Task: estimate the DFT (r2SCAN) result for Sr<sub>2</sub>Cu<sub>7</sub>Al<sub>12</sub> [#147].
Answer: real part of the relative permittivity at 633 nm -9.8 and imaginary permittivity ε″ at 633 nm 28

Task: estimate the DFT (r2SCAN) result for YRuPdSi2 [I-4m2].
Answer: real part of the relative permittivity at 633 nm -7.1 and imaginary permittivity ε″ at 633 nm 21